Within r2SCAN, a Ba<sub>2</sub>Ga<sub>3</sub>Sn(111) slab (No. 69) is found to have a surface energy of 0.64 J/m².